DFT results

Compound; Symmetry; Theory; Result
monoclinic Fe2CoZnC; No. 12; r²SCAN; "occupation n_3d per Fe atom 6.7; occupied Fe 3d band center relative to the Fermi level -2.82 eV; occupation n_3d per Co atom 7.7; occupied Co 3d band center relative to the Fermi level -2.48 eV; occupation n_3d per Zn atom 10; occupied Zn 3d band center relative to the Fermi level -7.30 eV"
monoclinic Nb2PdPt6; No. 12; r²SCAN; "occupation n_4d per Nb atom 4.1; occupied Nb 4d band center relative to the Fermi level -3.55 eV; occupation n_4d per Pd atom 9.2; occupied Pd 4d band center relative to the Fermi level -3.76 eV; occupation n_5d per Pt atom 8.9; occupied Pt 5d band center relative to the Fermi level -3.73 eV"
PtSeBr2; P-1; r²SCAN+rVV10; "occupation n_5d per Pt atom 8.7; centre of gravity of the occupied Pt 5d states with respect to the top of the valence band -2.35 eV; occupation n_4p per Se atom 3.9; centre of gravity of the occupied Se 4p states with respect to the top of the valence band -3.94 eV; occupation n_4p per Br atom 5.2; centre of gravity of the occupied Br 4p states with respect to the top of the valence band -2.42 eV"
tetragonal LaIr2Sn2; No. 129; r²SCAN; "occupation n_5s per Sn atom 1.3; occupied Sn 5s band center relative to the Fermi level -8.07 eV; occupation n_5p per Sn atom 2.6; occupied Sn 5p band center relative to the Fermi level -3.49 eV"
delta-tungsten mononitride; -; r²SCAN; "occupation n_5d per W atom 4.3; occupied W 5d band center relative to the Fermi level -5.04 eV; occupation n_2p per N atom 4.1; occupied N 2p band center relative to the Fermi level -7.49 eV"
monoclinic ScGa2Al3; No. 15; r²SCAN; "occupation n_3d per Sc atom 2.1; occupied Sc 3d band center relative to the Fermi level -2.03 eV; occupation n_4s per Ga atom 1.1; occupied Ga 4s band center relative to the Fermi level -6.54 eV; occupation n_4p per Ga atom 2.2; occupied Ga 4p band center relative to the Fermi level -3.82 eV"
rhombohedral MgS (magnesium sulfide); No. 160; r²SCAN; "occupation n_3p per S atom 5.5; centre of gravity of the occupied S 3p states with respect to the top of the valence band -1.32 eV"
monoclinic C12H14N2O; No. 4; r²SCAN+rVV10; "occupation n_2p per N atom 3.4; centre of gravity of the occupied N 2p states with respect to the top of the valence band -4.53 eV"
hexagonal Ti6RhSe2; No. 189; r²SCAN; "occupation n_3d per Ti atom 3.0; occupied Ti 3d band center relative to the Fermi level -1.67 eV; occupation n_4d per Rh atom 8.2; occupied Rh 4d band center relative to the Fermi level -3.68 eV; occupation n_4p per Se atom 4.5; occupied Se 4p band center relative to the Fermi level -5.86 eV"
orthorhombic BaH2I; No. 69; r²SCAN+rVV10; "occupation n_5p per Ba atom 6.0; centre of gravity of the occupied Ba 5p states with respect to the top of the valence band -11.98 eV; occupation n_1s per H atom 1.3; centre of gravity of the occupied H 1s states with respect to the top of the valence band -2.81 eV; occupation n_5p per I atom 5.7; centre of gravity of the occupied I 5p states with respect to the top of the valence band -1.66 eV"
monoclinic Ag6Au2Ga; No. 12; r²SCAN; "occupation n_4d per Ag atom 9.9; occupied Ag 4d band center relative to the Fermi level -4.75 eV; occupation n_5d per Au atom 9.7; occupied Au 5d band center relative to the Fermi level -4.69 eV; occupation n_4s per Ga atom 1.4; occupied Ga 4s band center relative to the Fermi level -6.75 eV"
trigonal Li2CeF6; No. 162; r²SCAN; "occupation n_5d per Ce atom 1.1; centre of gravity of the occupied Ce 5d states with respect to the top of the valence band -2.05 eV; occupation n_4f per Ce atom 0.8; centre of gravity of the occupied Ce 4f states with respect to the top of the valence band -0.91 eV; occupation n_2p per F atom 5.5; centre of gravity of the occupied F 2p states with respect to the top of the valence band -1.13 eV"